Relaxed structures from a DFT study of Al on Zn's site at the threading mixed (a+c) dislocation in ZnO (P63mc)

They can include metastable forms and reference structures, such as a clean host or a free molecule. Learned potentials proposed many of the starting structures, and made any amorphous part.

The defect in the dipole's cell (AlO336Zn335, charge +1), relaxed in r2SCAN:
672
Lattice="19.4025 -19.5811 2.2742 19.1206 19.5811 -3.3933 0 0 10.4225" pbc="T T T"
O 21.905 9.299 -1.961
O 17.097 12.112 -2.022
O 23.555 12.126 -1.987
O 15.586 15.006 -1.971
O 20.345 12.107 -1.934
O 18.884 14.921 -1.83
O 22.128 14.929 -1.822
Zn 28.346 7.519 -1.701
Zn 13.817 10.284 -1.672
Zn 26.738 10.256 -1.59
O 17.646 17.727 -1.613
O 20.862 17.717 -1.61
Zn 15.46 13.077 -1.479
Zn 25.158 7.492 -1.403
Zn 17.024 10.213 -1.437
Zn 23.519 10.264 -1.382
Zn 25.184 13.06 -1.399
Zn 26.894 4.757 -1.334
Zn 18.699 7.418 -1.32
Zn 21.958 7.456 -1.28
Zn 20.282 10.23 -1.334
Zn 18.713 13.019 -1.309
Zn 21.959 13.042 -1.286
Zn 17.246 15.825 -1.191
Zn 20.526 4.665 -1.11
Zn 23.756 4.68 -1.142
Zn 20.511 15.826 -1.133
Zn 35.722 0.911 -0.982
Zn 32.513 1.297 -0.967
Zn 28.897 2.096 -1.035
Zn 25.741 1.913 -0.891
Zn 19.269 18.621 -0.895
Zn 19.354 1.903 -0.83
Zn 22.552 1.901 -0.835
Zn 30.66 -0.552 -0.719
O 33.015 4.839 -0.583
Zn 24.523 -0.892 -0.523
Zn 27.697 -0.828 -0.538
O 8.447 1.942 -0.525
O 11.649 1.889 -0.543
Zn 34.634 3.737 -0.398
O 7.216 4.706 -0.296
Zn 26.581 -3.665 -0.179
Zn 13.007 0.562 -0.229
O 31.696 -4.402 -0.139
O 10.55 4.625 -0.136
O 9.029 7.477 -0.094
Zn 29.868 -3.564 0.02
Zn 3.64 0.916 0.023
Zn 6.842 0.932 0.003
Zn 10.024 0.879 -0.01
O 29.969 4.815 -0.043
O 10.696 10.319 0.045
Zn 28.381 -6.438 0.143
Zn 17.029 -3.743 0.147
Zn 5.583 3.732 0.237
O 12.308 7.386 0.157
Zn 8.832 3.714 0.297
O 13.959 4.405 0.342
O 28.306 7.523 0.258
O 13.87 10.307 0.324
Zn 7.363 6.539 0.426
O 26.681 10.286 0.38
Zn 31.618 -6.335 0.457
Zn 12.125 3.573 0.505
Zn 31.684 4.028 0.459
O 15.476 7.362 0.474
O 15.505 13.114 0.512
O 12.345 -4.724 0.646
O 26.924 4.716 0.627
Zn 10.595 6.468 0.592
O 25.144 7.482 0.564
O 17.059 10.232 0.551
O 20.286 10.244 0.646
O 23.493 10.282 0.591
O 25.128 13.11 0.575
Zn 15.578 -6.574 0.694
O 33.826 -1.726 0.697
Zn 29.99 6.669 0.712
O 18.728 7.406 0.667
O 21.964 7.445 0.697
O 18.721 13.059 0.675
O 21.934 13.082 0.692
O 10.742 -7.487 0.821
O 17.257 4.55 0.767
O 23.779 4.647 0.832
Zn 12.233 9.277 0.783
O 17.261 15.891 0.8
Zn 33.322 -3.653 0.878
O 28.971 2.018 0.93
O 20.55 4.623 0.875
Zn 13.828 6.325 0.925
Zn 28.348 9.389 0.867
O 20.489 15.884 0.851
Zn 14.004 -9.347 0.967
O 35.738 1.003 1.005
O 32.562 1.357 1.003
Zn 13.8 12.194 0.95
Zn 14.047 -3.917 1.051
O 22.592 1.85 1.147
O 25.801 1.864 1.084
Zn 26.794 6.61 1.131
Zn 15.402 9.263 1.06
Zn 25.129 9.356 1.147
O 19.229 18.688 1.085
O 7.594 -7.474 1.199
Zn 12.423 -6.582 1.236
O 9.293 -4.687 1.216
O 30.618 -0.564 1.22
O 16.168 1.718 1.173
O 19.38 1.832 1.156
Zn 28.564 3.889 1.225
Zn 17.08 6.472 1.244
Zn 18.659 9.297 1.242
Zn 17.069 12.101 1.196
Zn 15.57 14.944 1.234
Zn 15.585 3.626 1.346
Zn 23.59 6.541 1.33
Zn 21.912 9.327 1.274
Zn 20.335 12.105 1.296
Zn 23.565 12.133 1.252
Zn 10.819 -9.325 1.44
O 27.721 -0.903 1.433
Zn 35.503 -0.919 1.413
Zn 20.353 6.525 1.369
Zn 18.871 14.89 1.392
Zn 22.116 14.909 1.41
O 6.195 -4.639 1.471
O 11.324 -1.947 1.513
O 14.918 -1.381 1.546
O 21.35 -0.957 1.488
O 24.558 -0.949 1.457
Zn 18.908 3.728 1.545
Zn 25.403 3.754 1.485
O 18.124 -1.02 1.551
Zn 32.503 -0.62 1.588
Zn 22.178 3.741 1.574
O 34.522 3.865 1.565
Zn 17.638 17.666 1.614
Zn 20.844 17.68 1.617
Zn 9.248 -6.567 1.717
O 4.955 -1.835 1.745
O 8.158 -1.823 1.653
O 12.966 0.59 1.727
Zn 10.943 -3.834 1.767
O 23.362 -3.745 1.775
O 26.63 -3.734 1.813
Zn 27.463 1.022 1.778
Zn 30.694 1.519 1.774
Zn 34.22 1.955 1.835
O 20.142 -3.753 1.857
Zn 17.823 0.907 1.917
Zn 20.997 0.949 1.889
Zn 24.211 0.956 1.855
O 20.134 -14.893 2.044
O 23.35 -14.884 1.955
O 21.91 -6.541 2.03
O 25.153 -6.529 1.998
O 29.957 -3.647 2.025
O 3.66 0.96 2.005
O 6.868 0.984 1.983
O 10.043 0.955 1.962
O 21.9 -12.114 2.117
O 25.146 -12.096 2.077
O 23.572 -9.322 2.097
O 26.835 -9.299 2.133
O 28.424 -6.474 2.131
O 16.97 -3.879 2.108
Zn 7.816 -3.711 2.089
Zn 14.851 0.633 2.094
O 20.347 -9.337 2.216
O 18.702 -6.582 2.231
Zn 4.623 -3.722 2.226
Zn 22.965 -1.848 2.201
Zn 26.167 -1.833 2.196
Zn 29.381 -1.734 2.156
O 5.603 3.78 2.223
Zn 19.83 -18.692 2.344
O 16.992 -14.832 2.275
O 18.699 -12.09 2.308
Zn 19.768 -1.853 2.266
Zn 13.042 -1.446 2.332
Zn 9.819 -0.969 2.339
O 31.383 3.665 2.268
O 8.873 3.782 2.287
Zn 16.583 -1.969 2.367
Zn 6.578 -0.919 2.423
O 7.383 6.579 2.409
Zn 21.766 -15.883 2.547
O 17.131 -9.314 2.503
O 31.679 -6.328 2.46
Zn 21.772 -4.641 2.521
Zn 24.992 -4.624 2.486
Zn 3.356 -0.937 2.472
O 12.208 3.677 2.508
Zn 28.279 -4.553 2.605
O 10.637 6.505 2.58
Zn 18.592 -15.908 2.685
Zn 23.536 -13.059 2.676
O 15.516 -12.044 2.66
Zn 25.203 -10.235 2.727
Zn 23.542 -7.44 2.671
Zn 26.779 -7.407 2.706
O 15.493 -6.542 2.659
Zn 18.637 -4.683 2.708
Zn 11.726 1.743 2.676
Zn 2.062 1.852 2.734
Zn 5.271 1.883 2.698
Zn 8.484 1.876 2.706
Zn 33.068 4.635 2.675
O 29.886 6.482 2.653
Zn 20.33 -13.079 2.787
Zn 21.987 -10.265 2.775
Zn 28.439 -10.229 2.826
Zn 20.357 -7.466 2.798
O 12.276 9.283 2.779
O 28.279 9.293 2.832
O 13.927 -9.3 2.932
Zn 30.029 -7.361 2.904
O 13.85 -3.665 2.906
O 33.399 -3.573 2.884
Zn 7.232 4.675 2.929
O 13.883 6.325 2.929
Zn 18.791 -10.251 2.98
Zn 31.585 -4.415 3.04
O 13.856 12.193 2.952
Zn 17.166 -13.039 3.057
Zn 17.176 -7.451 3.102
Zn 10.531 4.581 3.075
O 26.727 6.527 3.097
Zn 9.004 7.469 3.124
O 15.445 9.247 3.057
O 25.091 9.315 3.116
O 12.34 -12.041 3.163
O 12.334 -6.504 3.204
Zn 15.508 -4.652 3.202
O 28.415 3.732 3.186
O 17.117 6.433 3.234
O 18.68 9.279 3.227
O 17.102 12.107 3.189
O 23.556 12.126 3.225
O 15.607 14.988 3.239
Zn 15.616 -10.214 3.346
O 23.555 6.485 3.305
O 21.904 9.301 3.251
Zn 10.652 10.319 3.26
O 20.346 12.109 3.277
O 10.74 -9.282 3.406
O 35.459 -0.852 3.39
O 15.649 3.547 3.353
Zn 30.147 4.671 3.402
O 20.352 6.48 3.35
Zn 12.242 7.372 3.365
O 18.886 14.925 3.381
O 22.129 14.93 3.389
O 18.914 3.661 3.535
O 25.318 3.665 3.46
Zn 13.842 4.402 3.521
Zn 28.402 7.467 3.509
Zn 13.817 10.281 3.538
Zn 14.051 -12.931 3.559
Zn 14.011 -7.453 3.572
O 32.456 -0.562 3.558
O 22.14 3.668 3.556
Zn 26.744 10.244 3.622
O 17.634 17.74 3.602
O 20.858 17.721 3.601
O 9.165 -6.503 3.685
O 10.803 -3.702 3.731
O 30.562 1.301 3.729
Zn 15.415 7.352 3.686
Zn 15.465 13.062 3.738
Zn 12.426 -10.191 3.812
O 24.141 0.868 3.837
O 27.352 0.906 3.768
O 34.198 2.097 3.811
Zn 25.166 7.489 3.805
Zn 17.025 10.209 3.775
Zn 23.52 10.263 3.829
Zn 25.187 13.057 3.812
Zn 12.513 -4.666 3.895
Zn 33.827 -1.865 3.859
O 17.782 0.833 3.894
O 20.951 0.869 3.869
Zn 26.906 4.745 3.873
Zn 18.699 7.418 3.892
Zn 21.959 7.458 3.931
Zn 20.283 10.231 3.877
Zn 18.714 13.022 3.901
Zn 21.961 13.043 3.925
Zn 17.214 4.603 3.974
Zn 17.251 15.831 4.023
Zn 10.845 -7.438 4.069
O 7.73 -3.634 4.061
O 14.771 0.577 4.054
Zn 20.521 4.665 4.1
Zn 23.748 4.683 4.068
Zn 20.514 15.828 4.079
O 4.569 -3.66 4.204
O 19.717 -1.931 4.245
O 22.921 -1.92 4.181
O 26.129 -1.916 4.178
O 29.309 -1.886 4.158
Zn 35.715 0.911 4.244
Zn 32.488 1.335 4.235
Zn 28.869 2.081 4.19
O 19.84 -18.637 4.327
O 16.584 -2.1 4.345
O 12.956 -1.317 4.295
O 9.728 -0.878 4.326
Zn 25.741 1.914 4.298
Zn 19.266 18.623 4.318
Zn 7.636 -7.455 4.447
O 6.506 -0.845 4.404
Zn 30.676 -0.575 4.4
Zn 16.148 1.853 4.382
Zn 19.353 1.903 4.38
Zn 22.551 1.902 4.373
O 21.765 -15.835 4.528
Zn 9.327 -4.713 4.465
O 21.711 -4.688 4.496
O 24.963 -4.667 4.471
O 3.303 -0.873 4.452
O 23.515 -7.45 4.648
O 28.289 -4.603 4.605
O 32.841 4.74 4.623
O 18.559 -15.84 4.663
O 23.533 -13.022 4.655
O 21.955 -10.249 4.75
O 25.203 -10.217 4.708
O 26.791 -7.414 4.693
O 18.535 -4.753 4.675
Zn 6.193 -4.656 4.711
Zn 21.324 -0.891 4.714
Zn 24.523 -0.891 4.686
Zn 27.696 -0.842 4.665
O 2.007 1.908 4.713
O 5.225 1.938 4.678
O 8.446 1.943 4.686
O 11.649 1.889 4.668
O 20.299 -13.041 4.762
O 28.469 -10.212 4.815
O 20.289 -7.484 4.767
Zn 11.244 -2.068 4.755
Zn 14.886 -1.301 4.778
Zn 18.104 -0.912 4.774
Zn 34.564 3.782 4.811
O 18.726 -10.248 4.949
O 30.084 -7.361 4.906
Zn 8.122 -1.872 4.883
O 7.213 4.706 4.915
O 17.096 -13.005 5.024
Zn 23.334 -3.688 5.001
Zn 26.578 -3.674 5.031
Zn 4.929 -1.869 4.975
Zn 13.008 0.563 4.983
Zn 18.268 -17.739 5.104
O 17.071 -7.506 5.069
O 31.693 -4.412 5.071
Zn 20.137 -3.678 5.09
O 10.549 4.626 5.075
O 9.028 7.477 5.117
Zn 23.389 -14.915 5.189
Zn 25.132 -6.487 5.228
O 15.344 -4.772 5.157
Zn 29.864 -3.573 5.226
Zn 3.639 0.917 5.235
Zn 6.841 0.934 5.215
Zn 10.024 0.881 5.201
Zn 20.196 -14.932 5.287
Zn 25.153 -12.099 5.308
O 15.509 -10.272 5.312
Zn 23.579 -9.299 5.331
Zn 21.913 -6.492 5.266
O 10.696 10.319 5.257
Zn 21.936 -12.119 5.355
Zn 26.815 -9.282 5.359
Zn 28.379 -6.444 5.354
Zn 17.027 -3.745 5.36
Zn 5.579 3.733 5.449
O 30 4.669 5.355
O 12.308 7.386 5.368
Zn 17.074 -14.894 5.526
O 13.898 -13.056 5.511
Zn 20.381 -9.317 5.458
O 13.894 -7.522 5.537
Zn 18.734 -6.534 5.477
Zn 8.83 3.715 5.508
O 28.336 7.478 5.485
O 13.87 10.308 5.534
Zn 18.763 -12.11 5.55
O 13.958 4.406 5.553
Zn 7.362 6.54 5.638
O 26.687 10.273 5.591
Zn 31.615 -6.344 5.668
Zn 12.124 3.574 5.716
O 15.475 7.363 5.685
O 15.501 13.123 5.728
O 12.321 -10.282 5.775
Zn 17.188 -9.338 5.75
O 26.877 4.7 5.847
Zn 10.595 6.468 5.804
O 25.142 7.481 5.774
O 17.057 10.236 5.764
O 23.494 10.281 5.804
O 25.131 13.105 5.786
Zn 15.592 -12.126 5.925
Zn 15.578 -6.579 5.908
O 12.341 -4.734 5.857
O 33.838 -1.751 5.867
Zn 31.644 3.728 5.852
Zn 29.994 6.543 5.902
O 18.725 7.408 5.879
O 21.96 7.447 5.908
O 20.285 10.245 5.857
O 18.719 13.059 5.885
O 21.935 13.081 5.903
O 10.743 -7.501 6.033
O 17.252 4.551 5.977
O 23.753 4.649 6.045
Zn 12.233 9.277 5.995
O 17.257 15.89 6.012
Zn 33.34 -3.7 6.057
O 32.339 1.853 6.147
O 20.538 4.624 6.086
Zn 13.827 6.326 6.137
Zn 28.357 9.359 6.052
O 20.488 15.883 6.062
Zn 14.01 -9.355 6.183
O 35.656 1.026 6.24
O 28.916 1.937 6.18
Zn 13.8 12.193 6.163
Zn 14.045 -3.93 6.261
O 25.768 1.856 6.285
Zn 26.788 6.597 6.326
Zn 15.402 9.264 6.272
O 19.23 18.687 6.296
Zn 12.436 -12.112 6.428
O 7.596 -7.482 6.413
Zn 12.423 -6.592 6.448
O 9.293 -4.694 6.428
O 30.666 -0.628 6.384
O 16.165 1.719 6.384
O 19.374 1.832 6.367
O 22.579 1.85 6.357
Zn 28.506 3.82 6.355
Zn 25.131 9.354 6.358
Zn 17.066 12.107 6.408
Zn 15.556 14.957 6.448
Zn 17.079 6.473 6.455
Zn 23.586 6.544 6.541
Zn 18.658 9.3 6.454
Zn 21.911 9.329 6.485
Zn 20.334 12.106 6.507
Zn 23.565 12.132 6.462
Zn 10.829 -9.344 6.649
O 27.725 -0.929 6.647
Zn 35.488 -0.913 6.625
Zn 15.582 3.626 6.557
Zn 20.349 6.527 6.58
Zn 18.869 14.889 6.604
Zn 22.116 14.908 6.621
O 6.196 -4.641 6.683
O 11.324 -1.951 6.724
O 21.349 -0.96 6.699
O 24.558 -0.953 6.669
Zn 25.361 3.741 6.689
O 14.919 -1.378 6.758
O 18.123 -1.021 6.763
Zn 18.9 3.728 6.757
Zn 22.159 3.739 6.787
O 34.49 3.93 6.779
Zn 17.641 17.664 6.825
Zn 20.845 17.678 6.83
Zn 9.252 -6.575 6.928
O 8.158 -1.825 6.864
Zn 32.449 -0.97 6.873
O 12.964 0.588 6.938
Zn 10.943 -3.839 6.978
O 23.361 -3.749 6.986
O 26.629 -3.747 7.025
O 4.953 -1.834 6.957
Zn 27.385 0.978 6.992
Zn 30.595 1.297 6.966
Zn 34.131 2.009 7.013
O 18.201 -17.672 7.084
O 20.139 -3.757 7.069
Zn 17.818 0.905 7.128
Zn 20.987 0.945 7.1
Zn 24.186 0.947 7.066
O 23.344 -14.885 7.168
O 21.907 -6.544 7.242
O 25.151 -6.535 7.21
O 29.961 -3.649 7.234
O 3.649 0.962 7.218
O 6.865 0.984 7.195
O 10.041 0.954 7.174
O 20.119 -14.893 7.259
O 21.893 -12.116 7.329
O 25.143 -12.097 7.289
O 23.569 -9.325 7.308
O 26.834 -9.3 7.345
O 28.425 -6.478 7.342
O 16.966 -3.882 7.321
Zn 7.819 -3.714 7.3
Zn 14.848 0.633 7.306
O 20.34 -9.341 7.428
O 18.694 -6.59 7.443
Zn 4.625 -3.722 7.438
Zn 22.962 -1.854 7.411
Zn 26.157 -1.854 7.405
Zn 29.361 -1.756 7.377
O 5.6 3.779 7.434
O 16.957 -14.829 7.492
O 18.684 -12.093 7.518
Zn 19.766 -1.857 7.477
Zn 13.043 -1.451 7.543
O 8.872 3.782 7.499
Zn 19.828 -18.692 7.559
Zn 16.582 -1.971 7.578
Zn 9.819 -0.971 7.55
Zn 6.579 -0.92 7.634
O 7.384 6.579 7.62
O 17.111 -9.331 7.716
O 31.679 -6.327 7.672
Zn 21.77 -4.644 7.732
Zn 24.988 -4.632 7.699
Zn 3.355 -0.937 7.684
O 12.208 3.677 7.72
Zn 21.756 -15.88 7.759
Zn 28.281 -4.561 7.818
O 31.307 3.996 7.791
O 10.637 6.506 7.792
Zn 18.567 -15.902 7.895
Zn 23.532 -13.058 7.888
O 15.472 -12.084 7.887
Zn 25.201 -10.236 7.939
Zn 23.539 -7.443 7.882
Zn 26.779 -7.41 7.917
O 15.487 -6.547 7.872
Zn 18.633 -4.689 7.918
Zn 11.725 1.743 7.887
Zn 2.047 1.852 7.943
Zn 5.266 1.882 7.909
Zn 8.481 1.875 7.917
Zn 33.094 4.763 7.889
O 29.847 6.441 7.936
Zn 20.32 -13.078 7.997
Zn 21.982 -10.266 7.987
Zn 28.439 -10.23 8.037
Zn 20.353 -7.469 8.008
O 12.277 9.284 7.991
O 28.275 9.315 8.024
O 13.913 -9.311 8.147
Zn 30.03 -7.363 8.118
O 13.847 -3.666 8.114
O 33.391 -3.545 8.073
Zn 7.23 4.675 8.139
O 13.883 6.325 8.141
Zn 18.783 -10.253 8.19
O 13.855 12.195 8.164
Zn 17.151 -13.037 8.273
Zn 17.167 -7.465 8.311
Zn 31.592 -4.418 8.257
Zn 10.53 4.581 8.286
O 26.716 6.527 8.297
Zn 9.004 7.47 8.336
O 15.444 9.248 8.268
O 25.092 9.316 8.328
O 12.3 -12.063 8.389
O 12.332 -6.506 8.415
Zn 15.505 -4.657 8.414
O 28.511 3.84 8.366
O 17.117 6.433 8.445
O 18.679 9.28 8.438
O 23.555 6.481 8.517
Zn 10.653 10.322 8.471
Zn 15.594 -10.244 8.553
O 10.74 -9.285 8.613
O 35.455 -0.858 8.599
O 15.65 3.548 8.565
Al 29.989 4.79 8.595
O 20.352 6.479 8.561
Zn 12.242 7.373 8.576
Zn 13.982 -13.03 8.724
O 18.918 3.661 8.748
O 25.34 3.661 8.671
Zn 13.843 4.402 8.733
Zn 14.005 -7.464 8.784
O 32.427 -0.612 8.756
O 22.148 3.668 8.77
O 9.165 -6.506 8.896
O 10.803 -3.705 8.942
O 30.595 1.307 8.925
Zn 15.415 7.352 8.897
Zn 12.414 -10.218 9.02
O 24.149 0.871 9.049
O 27.375 0.941 8.982
O 34.191 2.092 8.989
Zn 12.512 -4.669 9.107
Zn 33.849 -1.864 9.142
O 17.783 0.834 9.105
O 20.954 0.87 9.08
Zn 17.216 4.604 9.187
Zn 10.843 -7.445 9.278
O 7.73 -3.636 9.272
O 14.771 0.579 9.266
O 4.571 -3.662 9.415
O 22.923 -1.918 9.391
O 26.136 -1.904 9.385
O 29.312 -1.871 9.365
O 19.812 -18.63 9.543
O 19.719 -1.929 9.455
O 12.958 -1.318 9.506
O 9.729 -0.88 9.537
O 16.586 -2.098 9.556
O 6.507 -0.847 9.615
Zn 16.149 1.854 9.594
O 21.759 -15.835 9.739
Zn 7.639 -7.466 9.654
Zn 9.327 -4.716 9.674
O 21.714 -4.686 9.707
O 24.967 -4.661 9.683
O 3.304 -0.875 9.663
O 28.293 -4.595 9.816
O 18.546 -15.837 9.871
O 23.534 -13.023 9.866
O 25.205 -10.216 9.919
O 23.518 -7.448 9.86
O 26.794 -7.411 9.904
Zn 6.194 -4.66 9.921
O 18.538 -4.747 9.885
Zn 21.326 -0.89 9.927
O 2.01 1.907 9.922
O 5.227 1.937 9.888
O 20.3 -13.041 9.971
O 21.958 -10.248 9.961
O 28.47 -10.21 10.026
O 20.293 -7.48 9.978
Zn 11.245 -2.07 9.965
Zn 14.888 -1.299 9.988
Zn 18.106 -0.911 9.985
O 30.086 -7.357 10.118
Zn 8.123 -1.874 10.094
O 17.105 -12.99 10.237
O 18.73 -10.241 10.159
Zn 23.336 -3.686 10.214
Zn 4.93 -1.871 10.187
Zn 18.23 -17.734 10.308
O 17.076 -7.492 10.278
Zn 20.14 -3.675 10.301
Zn 23.385 -14.916 10.399
Zn 25.135 -6.483 10.44
O 15.344 -4.765 10.369
Zn 20.188 -14.933 10.494
Zn 25.153 -12.099 10.518
O 15.516 -10.235 10.517
Zn 23.581 -9.297 10.542
Zn 21.917 -6.49 10.477
Zn 21.938 -12.119 10.566
Zn 26.816 -9.28 10.57
Zn 17.072 -14.88 10.733
O 13.903 -12.964 10.69
Zn 20.386 -9.312 10.669
O 13.892 -7.513 10.748
Zn 18.739 -6.527 10.687
Zn 18.773 -12.102 10.764
O 12.304 -10.268 10.988
Zn 17.198 -9.322 10.959
Zn 15.606 -12.086 11.116
Zn 12.434 -12.088 11.629
O 18.207 -17.67 12.285
